nickel monosilicide (NiSi) (Pnma), Rh hopping between interstitial positions, axes b < a < c | DFT (r2SCAN) | Q_Bader(Rh), lowest-energy state -1.17 e | magnetic moment of Rh in the lowest-energy state 0 Bohr magnetons | relaxation volume in the lowest-energy state 17.8 Å³ | nearest rhodium-silicon separation in the lowest-energy state 2.31 angstrom | nearest rhodium-nickel separation in the lowest-energy state 2.60 angstrom
additional rhodium atom in the amorphous ZrSiO4 matrix, charge -1, mean over cells' lowest sites | DFT (r2SCAN) (remark: a learned potential made the glass) | QB(Rh) -0.12 e | N↑ − N↓ 0.0 Bohr magnetons